Calculated properties

Formula & Case & Functional & Remark & ⁶⁷Zn quadrupolar coupling constant C_Q [MHz] \\
\hline
amorphous GaZnO_x (Ga/Zn = 1/5) & Zn atom (bonded to 4 O at 1.87 to 2.04 Å), defect-free, melt-quenched sample 5 & LAK on r²SCAN geometries & such values missed their lab check; a learned potential made the glass & 27.3 \\